Calculated properties

Crystal & Space group & Case & Functional & Remark & Result \\
\hline
RbMoRuAs2 & I-4m2 & +2.4% [110] uniaxial strain, lateral dimensions fixed & AM05 & - & average DOS within approximately ±0.2 eV of the Fermi level 0.644 states/eV per atom \\
FeCo3 & Pmm2 & -3% (010) biaxial strain, out-of-plane dimension fixed & optB86b-vdW & - & average DOS within approximately ±0.2 eV of the Fermi level 1.232 states/eV per atom; mean Fermi velocity ⟨vF⟩ 2.140 10⁵ m/s; spin polarisation near the Fermi level -35.52 %; maximum spin magnetic moment on a single atom 2.230 Bohr magnetons \\
SnSiGe2 & R3m & - & SCAN & - & average DOS within approximately ±0.2 eV of the Fermi level 0.030 states/eV per atom \\
PdNi5Sn2 & Pmm2 & shear strain of +6.75% between the [100] and [010] directions & rev-vdW-DF2 & - & average DOS within approximately ±0.2 eV of the Fermi level 0.671 states/eV per atom; energy relative to the unstrained structure 11.80 meV per atom; shearing stress 4.042 GPa \\
Ag3Cu3In2 & Pm & - & DFT (PBE) & - & average DOS within approximately ±0.2 eV of the Fermi level 0.301 states/eV per atom \\
NbW2Mo & P2/m & (001) biaxial strain, ε = -1% & DFT (PBEsol) & - & average DOS within approximately ±0.2 eV of the Fermi level 0.418 states/eV per atom; mean Fermi velocity ⟨vF⟩ 7.797 10⁵ m/s; energy relative to the unstrained structure 4.724 meV per atom; direction-averaged in-plane stress σip (positive for tension) -4.705 GPa \\
AlB2-type scandium diboride & - & -1.5% uniaxial deformation along [1-100] & DFT (PBEsol) & - & average DOS within approximately ±0.2 eV of the Fermi level 0.308 states/eV per atom; mean Fermi velocity ⟨vF⟩ 6.091 10⁵ m/s; energy relative to the unstrained structure 3.869 meV per atom; σ_uniaxial (tensile > 0) -7.794 GPa \\
AlTiGeN & P-6m2 & - & rev-vdW-DF2 & doubtful & average DOS within approximately ±0.2 eV of the Fermi level 0.335 states/eV per atom \\
Ta4BC & I422 & shear strain of +4.5% between the [001] and [100] directions & LAK & - & average DOS within approximately ±0.2 eV of the Fermi level 0.420 states/eV per atom \\
Pt3NiGeSi3 & Pm & (001) biaxial strain, ε = +1.6% & r2SCAN meta-GGA & - & average DOS within approximately ±0.2 eV of the Fermi level 0.260 states/eV per atom \\
Ba2PbSnO6 & P4/mmm & - & DFT (PBEsol) & doubtful & average DOS within approximately ±0.2 eV of the Fermi level 0.229 states/eV per atom \\
MgSnAs2 & R3m & +1.5% uniaxial deformation along [0001] & DFT-LDA & doubtful & average DOS within approximately ±0.2 eV of the Fermi level 0.109 states/eV per atom \\
Ir3Si & Pm-3m & using the Ni3Si cell parameters & r2SCAN meta-GGA & - & average DOS within approximately ±0.2 eV of the Fermi level 0.651 states/eV per atom; mean Fermi velocity ⟨vF⟩ 4.078 10⁵ m/s \\
GaAl2 & P-3m1 & +2.4% (0001) biaxial strain, out-of-plane dimension fixed & BLYP & - & average DOS within approximately ±0.2 eV of the Fermi level 0.410 states/eV per atom; mean Fermi velocity ⟨vF⟩ 13.08 10⁵ m/s; energy relative to the unstrained structure 6.197 meV per atom; direction-averaged in-plane stress σip (positive for tension) 1.831 GPa \\
MnFeNi6 & P4/mmm & - & MS2 & - & average DOS within approximately ±0.2 eV of the Fermi level 0.411 states/eV per atom; spin polarisation near the Fermi level -22.97 %; maximum spin magnetic moment on a single atom 3.531 Bohr magnetons \\
Ni2SnBi & P-6m2 & - & DFT (PBEsol) & - & average DOS within approximately ±0.2 eV of the Fermi level 0.543 states/eV per atom; unscreened plasma energy averaged over polarisation directions 6.001 eV; ħω_p,ab 6.565 eV; c-axis Drude plasma frequency 4.673 eV; directionally averaged resistivity–mean free path product 9.840 10⁻¹⁶ Ω m²; ρλ figure of merit for basal-plane transport 8.265 10⁻¹⁶ Ω m² \\
Ta2NbMoP4 & Pmm2 & - & DFT (PBEsol) & - & average DOS within approximately ±0.2 eV of the Fermi level 0.322 states/eV per atom \\
TaWCo6 & P-6m2 & FM spin arrangement & DFT (PBEsol) & - & average DOS within approximately ±0.2 eV of the Fermi level 0.967 states/eV per atom; maximum spin magnetic moment on a single atom 0.000 Bohr magnetons \\
Ti2MoN3 & P-3m1 & - & TPSS & - & average DOS within approximately ±0.2 eV of the Fermi level 0.494 states/eV per atom \\
FePC & R-3m & - & rev-vdW-DF2 & - & average DOS within approximately ±0.2 eV of the Fermi level 0.488 states/eV per atom; spin polarisation near the Fermi level 28.53 %; maximum spin magnetic moment on a single atom 1.093 Bohr magnetons \\
NbTaCSi & R3m & - & DFT-LDA & - & average DOS within approximately ±0.2 eV of the Fermi level 0.680 states/eV per atom; mean Fermi velocity ⟨vF⟩ 4.925 10⁵ m/s \\
Mn2Fe5Pt & Amm2 & - & DFT (PBEsol) & - & average DOS within approximately ±0.2 eV of the Fermi level 1.267 states/eV per atom; spin polarisation near the Fermi level 16.75 %; maximum spin magnetic moment on a single atom 2.379 Bohr magnetons \\
LaAuAl3 & I4mm & P = 6 GPa & DFT (PBEsol) & - & average DOS within approximately ±0.2 eV of the Fermi level 0.243 states/eV per atom \\
AuInAsCl & P3m1 & - & DFT-LDA & - & average DOS within approximately ±0.2 eV of the Fermi level 0.461 states/eV per atom \\